- copper(II) carbodiimide (space group R3̄m, No. 166), uniaxial strain ε = -4.5% along [0001]: r2SCAN calculated band gap 0.00 eV
- SrCuInS3 (space group Cmcm): r2SCAN volume 20.9 Å³ per atom
- Ti₅Ru₃ (space group Im3̄m, No. 229): HSE12s (remark: without LO-TO splitting) highest zone-center phonon frequency 340 cm⁻¹
- Zr₆FeCd₅ (space group Immm, No. 71), constrained to the Zr₆FeZn₅ lattice: PBEsol mean distance to the nearest neighbour 2.710 Å, mean distance from the Cd site to its first shell of neighbours 3.015 Å
- CrGaF₆ (space group R3̄, No. 148): GW (G₀W₀@HSE06) calculated band gap 8.02 eV
- germanium(IV) selenide (space group P4₁2₁2, No. 92), applied [100]–[001] shear of +3%: PBEsol hole mass (harmonic mean over directions) 0.593 m_e, median energy of the optical transitions 3.871 eV, energy relative to the unstrained cell 1.721 meV/atom, shear stress 0.704 GPa
- C₂N₄O₄Te₃ (space group C2/c, No. 15), uniaxial strain ε = +2.4% along [010]: r²SCAN+D3(BJ) energy relative to the unstrained cell 1.349 meV/atom, uniaxial stress, positive in tension 1.015 GPa
- U₂CoC₂ (space group I4/mmm, No. 139): MGGAC density of states within about 0.2 eV of the Fermi level 1.241 states/eV per atom
- Hf₂PtNiGe₂ (space group R3m, No. 160), constrained to the Ti₂PtNiGe₂ lattice: PBEsol elastic Debye temperature 348.6 K
- W4Ru2CoCu (space group Amm2), +2% uniaxial strain along [001]: r2SCAN volume 14.2 Å³ per atom
- Zr₃MoC₄ (space group I4/mmm, No. 139), constrained to the Ti₃MoC₄ lattice: HSE06 density of states within about 0.2 eV of the Fermi level 0.235 states/eV per atom
- A15 V₃Sn (space group Pm3̄n, No. 223), -1.5% biaxial strain parallel to (111): HSE12s calculated band gap 0.00 eV [measured: unstrained V3Sn (A15, Pm-3n): band gap = 0 eV (a metal, no gap)]
- RbMgAs (space group P4/nmm): PBEsol+D3(BJ) volume 26.6 Å³ per atom
- C3H9ClSn (space group P21/m): rVV10 volume 11.4 Å³ per atom
- LaCuGe (space group P6̄m2, No. 187), -0.75% biaxial strain parallel to (0001): HSE06 lowest optical phonon at the zone centre (negative if imaginary) 104.6 cm⁻¹
- BaLaTi2C5 (space group P4/mmm): r2SCAN formation energy 0.30 eV per atom